{"compound": "Sr2MnHfS5", "space_group": "Cmc2_1", "method": "r²SCAN", "lowest magnon velocity [km/s]": 0.36}
{"compound": "K2CrF8", "space_group": "C2/m", "method": "r²SCAN", "electron DOS mass mde [m_0]": 19, "Nc at 300 K [cm⁻³]": 2e+21, "splitting between the lowest CB and the next like-spin CB [eV]": 0.00, "energy offset to the CBM of the other spin channel [eV]": 0.78, "hole effective mass [m_0]": 29, "hole DOS effective mass [m_0]": 14}
{"compound": "Ca2AuSn", "space_group": "P4/mmm", "method": "r²SCAN", "Au quadrupolar coupling magnitude [MHz]": 141, "highest zero-field quadrupole resonance frequency of the Au nuclei [MHz]": 70.4}
{"compound": "NaCuO2", "space_group": "C2/m", "system": "holes in the valence band", "method": "HSE06 + spin-orbit coupling", "S at carrier concentration 1e+18 cm⁻³ and T = 900 K [μV/K]": 886, "S at carrier concentration 1e+19 cm⁻³ and T = 900 K [μV/K]": 688, "S at carrier concentration 1e+20 cm⁻³ and T = 900 K [μV/K]": 490, "S at carrier concentration 1e+21 cm⁻³ and T = 900 K [μV/K]": 295}
{"compound": "AgBiCr2O8", "space_group": "I-4", "system": "substitutional Gd on the Bi site, assuming phase equilibrium with the bulk decomposition products", "method": "r2SCAN with HSE06 band edges", "remark": "further charges may be stable; By its imaginary polar vibration the perfect crystal would distort at 0 K, and these numbers are for the undistorted form", "defect formation energy ΔHD,q (q = 0, EF = EV) [eV]": 0.09}
{"compound": "ekanite (Ca2ThSi8O20)", "system": "substitutional Nb on the Th site", "method": "HSE06", "(0/1-) defect level above the top of the valence band [eV]": 5.33, "(0/1-) defect level below the bottom of the conduction band [eV]": 1.46}
{"compound": "WSe2", "space_group": "P-6m2", "system": "holes in the valence band", "method": "r2SCAN + spin-orbit coupling", "remark": "The undoped crystal's own electrons and holes change the coefficient by 10 μV/K or more up to 10¹⁸ per cm³ at 900 K, and the second set's often at heavier doping and lower temperature too. Those values hang on the gap, and on giving electrons and holes the same relaxation time. r2SCAN usually makes a gap too narrow. HSE06 gives these bands a gap of 1.46 eV", "(PF/τ)_max (300 K) [×10¹⁰ W/(m K² s)]": 8.5, "(PF/τ)_max (600 K) [×10¹⁰ W/(m K² s)]": 21, "(PF/τ)_max (900 K) [×10¹⁰ W/(m K² s)]": 34}
{"compound": "SrBi2IrO6", "space_group": "P2_1/c", "method": "r²SCAN", "EFG Vzz (Ir) [×10²¹ V/m²]": -21.8, "EFG asymmetry parameter η at the Ir site": 0.20, "Ir quadrupolar coupling magnitude [MHz]": 430, "highest zero-field quadrupole resonance frequency of the Ir nuclei [MHz]": 216}
{"compound": "Ba2WO3F4", "space_group": "Cc", "system": "W self-interstitial, in the growth environment that most promotes this defect", "method": "r2SCAN with HSE06 band edges", "remark": "further charges may be stable", "defect formation energy ΔHD,q (q = 0, EF = EV) [eV]": 5.52}
{"compound": "BaCl2·H2O", "space_group": "Pnma", "system": "n-type carriers", "method": "HSE06 + spin-orbit coupling", "(PF/τ)_max (300 K) [×10¹⁰ W/(m K² s)]": 3.1, "(PF/τ)_max (600 K) [×10¹⁰ W/(m K² s)]": 9.9, "(PF/τ)_max (900 K) [×10¹⁰ W/(m K² s)]": 19}
{"compound": "As(0001) (R-3m) deposited on SiO2(01-11) (P3_221)", "method": "r2SCAN+rVV10", "shortest distance across the interface [Å]": 3.19, "potential step due to the interface dipole [eV]": 0.22}
{"compound": "LaPt2Al", "space_group": "P6_3/mmc", "method": "r²SCAN", "EFG Vzz (Pt) [×10²¹ V/m²]": 18.8, "EFG asymmetry parameter η at the Pt site": 0.00}